First-principles data

| Crystal | System | Method | Remark | Momentum transfer cross-section σ_mt at a collision energy of 100 eV [Å²] | Momentum transfer cross-section σ_mt at a collision energy of 300 eV [Å²] | Momentum transfer cross-section σ_mt at a collision energy of 1000 eV [Å²] | Momentum transfer cross-section σ_mt at a collision energy of 3000 eV [Å²] |
|---|---|---|---|---|---|---|---|
| isolated neutral As–Zr atom pair | lowest-energy electronic solution found, classical scattering integral over the repulsive part of the pair potential, energy as E_CM | scalar-relativistic CCSD(T) | not checked against measurements | 4.55 | 2.78 | 1.48 | 0.790 |
| isolated neutral Cr–Mn atom pair | lowest-energy electronic solution found, classical scattering integral over the repulsive part of the pair potential, energy as E_CM | scalar-relativistic CCSD(T) | not checked against measurements; less sure, as one determinant describes the pair poorly | 2.78 | 1.76 | 0.989 | 0.510 |
| an isolated pair of neutral Ba and Os atoms | lowest electronic state found, classical scattering by the repulsive part of the potential, by centre-of-mass energy | scalar-relativistic PBE0 | not checked against measurements | 5.53 | 3.76 | 2.22 | 1.25 |
| isolated neutral Ti–Hf atom pair | lowest-energy electronic solution found, classical scattering integral over the repulsive part of the pair potential, energy as E_CM | scalar-relativistic r²SCAN | not checked against measurements | 4.00 | 2.56 | 1.45 | 0.777 |